First-principles data

1. pristine Ir(111), band of the C-H stretch of CH3 bonded to N (the lower in wavenumber of 2 such; 2 modes per cell) at the reacting site after the step SiMe3* → SiMe2* + Me* (earlier: SiMe3(NMe2) dissociates at its bond to NMe2), 1.0 nm² cell: PBEsol (remark: such values missed their lab check in r2SCAN+rVV10; the product may have lower forms) mean harmonic wavenumber weighted by IR intensity 2690 cm-1
2. pristine Al(111), band of the twist of CH2 bonded to C and Ru (mixed with the rock of CH2 bonded to C and Ru; the lower in wavenumber of 2 such; one mode per cell) at the reacting site after the step Ru(dmbd)(CO)3 → Ru(dmbd)(CO)2* + CO* (dmbd = 2,3-dimethylbutadiene), 1.1 nm² cell: r2SCAN+rVV10 (remark: such values missed their lab check in r2SCAN+rVV10; the product may have lower forms) band position (harmonic approximation) 773 cm-1, harmonic band position after H → D exchange 576 cm-1
3. amorphous SiO₂ surface with 4.1 OH groups per nm², band of the C-C stretch of CH3 bonded to C (mixed with the N-C stretch of CH2 bonded to C and N; the lower in wavenumber of 2 such; one mode per cell) at the reacting site before the step O-H* + (O)2Hf(NEtMe)2* → (O)3Hf(NEtMe)* + HNEtMe (earlier: Hf(NEtMe)4 binds at O-H and loses NEtMe as HNEtMe, then the grafted group loses NEtMe as HNEtMe to another O-H), 1.5 nm² cell: PBEsol (remark: such values missed their lab check in r2SCAN+rVV10; one small patch, and a learned potential made the glass) band position (harmonic approximation) 884 cm-1
4. pristine Co(0001), band of the Mo-O stretch of O bonded to two Co and Mo (one mode per cell) at the reacting site after the step MoO2Cl2 → MoOCl2* + O*, 0.8 nm² cell: rev-vdW-DF2 (remark: such values missed their lab check in r2SCAN+rVV10; the product may have lower forms) band position (harmonic approximation) 689 cm-1